orthorhombic In2Cu2O5 (space group Pna2_1)
functional: r2SCAN+U
formation energy: -1.4 eV per atom

rhombohedral V2GaNa3O4 (space group R-3m)
functional: r2SCAN meta-GGA
formation energy: -1.9 eV per atom

orthorhombic CaB2C14 (space group Imm2)
functional: r2SCAN meta-GGA
formation energy: -0.1 eV per atom

cubic AlAuTi (space group F-43m)
functional: r2SCAN meta-GGA
formation energy: -0.5 eV per atom

rhombohedral zirconium(IV) nitride (Zr3N4) (space group R-3m)
functional: HSE06 hybrid DFT
formation energy: -1.6 eV per atom

triclinic W2HgSmO8 (space group P-1)
functional: r2SCAN meta-GGA
formation energy: -2.4 eV per atom

Be6SiO8 (space group Pmn21)
functional: r2SCAN meta-GGA
formation energy: -2.9 eV per atom

monoclinic yttrium tungstate (Y2W3O12) (space group C2/c)
functional: r2SCAN0
formation energy: -2.8 eV per atom
measured: Y2W3O12 (Pbcn): formation enthalpy = -4740 kJ/mol, or -2.89 eV/atom

monoclinic Ta10Sb5As2Te (space group Pm)
functional: r2SCAN+rVV10
formation energy: -0.3 eV per atom

tetragonal MgPbCs2Te4 (space group I-42m)
functional: r2SCAN+rVV10
formation energy: -0.9 eV per atom

hexagonal Os2B (space group P6_3/mmc)
functional: r2SCAN meta-GGA
formation energy: -0.1 eV per atom

tetragonal AlAgSi2As4 (space group I-4)
functional: r2SCANh
formation energy: -0.2 eV per atom